Q: What does DFT (r2SCAN) give for an In atom (with a share of the trapped electrons; neighbours O at 2.15, 2.26 and 2.30 Å; nearest metal In at 2.97 Å; 2.27 Å from the defect) at an O vacancy holding one H (charge -1; as H on metal; the missing O was bonded to 2 In and 2 Zn; nearest metals Zn at 2.1 Å, In at 2.2 Å, In at 2.3 Å, Zn at 2.3 Å and Ga at 3.4 Å) in underdense amorphous InGaZnO4 of density 5.24 g/cm³ (remark: a learned potential made the glass; it may ionize in a larger cell; metals trap two of the electrons, and in HSE06 such forms are almost never as stable as charge +1)?
A: The number of s electrons gained within the atom's sphere on introducing the defect is 0.27.

Task: estimate the r2SCAN+rVV10 result for the reaction MoF6 → MoF5* + F* at a full inhibitor layer of acetic acid (bound by AcOH + OH* → C2H3O2* + H2O; 3.4 per nm²), less one molecule per cell, on amorphous SiO2 surface with an OH density of 4.1 nm⁻² (slab cell with a surface area of 1.45 nm²) (remark: not checked against measurements; an unconfirmed saddle; one patch of a glass that a learned potential made; the slab has a lower form).
Answer: saddle-point energy relative to the isolated reactants 0.79 eV and activation barrier relative to the adsorbed state 1.20 eV

Q: What does r2SCAN on HSE06 geometries give for interstitial H next to interstitial N in monoclinic HfO2 (P21/c) (charge +1, spin 1/2, about C1 symmetry, nucleus: Hf with 7 O at 2.03 to 2.30 Å and 1 N at 2.86 Å, 2.86 Å from the atom with the most spin) (remark: this charge is never the stable one)?
A: The Voronoi spin population of the atom is 0.005 electrons.

Q: What does DFT (r2SCAN) give for P at the (10-11)[1-210] symmetric tilt grain boundary in hcp Ru (one solute atom per 0.66 nm²) (remark: not checked against measurements)?
A: The FS segregation energy with the solute in its most stable site on either fracture surface, substitutional site in bulk Ru as zero (negative = bound) is -3.35 eV.